Compound	Symmetry	System	Theory	Remark	Calculated smallest direct gap [eV]
GaB₅N₄P₂	Amm2	pressure: 3 GPa	GFN1-xTB (tight binding)	doubtful: the gap is so narrow that the bands may be crossed or inverted	0.855
BiIn₂GaO₆	R3	-	HSEsol	-	3.539
ordered Sn₀.₅Si₀.₅O₂	Ima2	-	HSE06@PBE	-	4.158
WMoSTe3	Pmc21	+3% biaxial strain in the (001) plane, other dimensions held	HSE06@PBE	doubtful: the step to a band edge, which was taken from another method's bands, may not hold here	1.218
AlBNP	P3m1	ε_biax = +2% in the (0001) plane	GW (G0W0@PBE)	-	2.155
SrCaHf2O6	P4/mmm	-	HSE06	-	5.661
Ge2BiTaO6	Amm2	-	HSE06@PBE	-	3.908
ScGeBiTe₄	-	free-standing 2D crystal	PBEsol	-	0.904